First-principles data

We ran r2SCAN+rVV10 on Cd2PoSe in P-4m2 and found that its nearest-neighbour bond length d(Cd–Se) is 2.68 Å and its nearest-neighbour bond length d(Cd–Po) is 2.87 Å.
When NbCoNi in Cmcm is calculated with r²SCAN, the nearest-neighbour bond length d(Co–Ni) is 2.53 Å and the nearest-neighbour bond length d(Nb–Ni) is 2.54 Å.